{"compound": "hexagonal ordered Ba₀.₅Sr₀.₅Si₂", "space_group": "P6/mmm, #191", "method": "HSEsol", "calculated E_g [eV]": 0.00}
{"compound": "orthorhombic ordered Rb₂K₄Sb₀.₅As₀.₅Bi", "space_group": "Imm2, #44", "method": "PBE0", "calculated E_g [eV]": 0.97}
{"compound": "CuGa2Te4", "space_group": "P-42m", "method": "r2SCAN+SOC", "formation energy per atom [eV/atom]": -0.30}
{"compound": "tetragonal Ag₅Nb", "space_group": "P4/mmm, #123", "method": "PBEsol", "formation energy per atom [eV/atom]": 0.09}
{"compound": "trigonal CaGeSeO₆", "space_group": "P312, #149", "method": "PBEsol", "remark": "doubtful", "hole effective mass (harmonic mean over directions) [m₀]": 5.450}
{"compound": "orthorhombic Sn₃GeSi₂", "space_group": "C222, #21", "method": "HSE06", "mass density [g/cm3]": 4.864, "mean nearest-neighbour distance [angstrom]": 2.610, "lattice constant a [angstrom]": 6.044, "cell parameter along the b axis [angstrom]": 18.13, "lattice parameter c [angstrom]": 6.044}
{"compound": "trigonal ordered In₁.₅Al₁.₅NAs₂", "space_group": "P3m1, #156", "method": "MACE-MPA-0 (machine-learned potential)", "volume per atom [A^3/atom]": 21.6}
{"compound": "Rb2NbBr6", "space_group": "C2/m", "method": "MACE-MPA-0 (machine-learned potential)", "volume per atom [A^3/atom]": 35.5}
{"compound": "RuRhPtAl", "space_group": "F-43m", "system": "on the lattice of RuCoPtAl", "method": "r2SCAN", "electronic DOS in a window of about ±0.2 eV centered on the Fermi energy [states/eV per atom]": 1.339, "mean Fermi velocity ⟨v_F⟩ [10⁵ m/s]": 2.297}
{"compound": "rhombohedral ordered In₀.₅Ga₀.₂₅Al₀.₂₅P", "space_group": "R3m, #160", "system": "under biaxial strain of -0.8% in the (0001) plane", "method": "PET-OMAD-S (machine-learned potential)", "strain energy [meV per atom]": 1.378, "mean in-plane stress (negative in compression) [GPa]": -1.222}
{"compound": "tetragonal HgMg₂S₂Te", "space_group": "I4̄m2, #119", "method": "PBEsol", "mass density [g/cm3]": 4.566, "mean nearest-neighbour distance [angstrom]": 2.535, "lattice constant a [angstrom]": 4.264, "lattice parameter c [angstrom]": 17.64, "average distance from the Mg site to its 4 nearest neighbors [angstrom]": 2.609}
{"compound": "hexagonal AlCoTi", "space_group": "P6̄2m, #189", "method": "LDA", "magnetic moment per atom [μ_B/atom]": 0.02}
{"compound": "tetragonal RuSc₄", "space_group": "I4/m, #87", "system": "constrained to the Sc₄Co lattice", "method": "LDA", "electronic DOS in a window of about ±0.2 eV centered on the Fermi energy [states/eV per atom]": 1.111}
{"compound": "monoclinic Ti₆C₅S", "space_group": "C2/m, #12", "method": "MS2", "electronic DOS in a window of about ±0.4 eV centered on the Fermi energy [states/eV per atom]": 0.283}
{"compound": "orthorhombic AlAgMg₂S₄", "space_group": "Ama2, #40", "method": "TPSS", "remark": "doubtful: it includes the strain energy of another functional's geometry", "energy relative to the I4̄2m ordering [meV per atom]": 36.54}
{"compound": "rhombohedral PbNiH₆", "space_group": "R3̄m, #166", "method": "WC", "volume per atom [A^3/atom]": 8.7}
{"compound": "InGa4AlP6", "space_group": "Pmm2", "method": "vdW-DF", "remark": "doubtful: it includes the strain energy of another functional's geometry", "formation energy per atom [eV/atom]": -0.42}
{"compound": "monoclinic SnHgAs₂", "space_group": "Cm, #8", "method": "PET-MAD-S 1.6 (machine-learned potential)", "formation energy per atom [eV/atom]": -0.01}
{"compound": "C14H14N4O6", "space_group": "P-1", "system": "+3% uniaxial strain along [100], other dimensions held", "method": "rVV10", "calculated min. direct gap [eV]": 1.852}
{"compound": "hexagonal PdSe₂ (palladium diselenide)", "space_group": "P6₃/mmc, #194", "method": "PBEsol+DMFT", "largest persistent d-electron local moment in the paramagnet [Bohr magnetons]": 0.046, "largest instantaneous d-shell magnetic moment [Bohr magnetons]": 0.922, "m*/m_band": 1.037}
{"compound": "cubic SnMg₆O₈", "space_group": "Fm3̄m, #225", "method": "PBEsol", "B_0 [GPa]": 134}
{"compound": "orthorhombic CoVGe", "space_group": "Pnma, #62", "method": "PET-OMAD-S (machine-learned potential)", "volume per atom [A^3/atom]": 12.4}
{"compound": "Li2SnTe3", "space_group": "Imm2", "method": "vdW-DF-C09", "CBM effective mass [m₀]": 0.25}
{"compound": "hexagonal In₃NiRh₂Y₃", "space_group": "P6̄2m, #189", "method": "PBEsol", "formation energy per atom [eV/atom]": -0.71}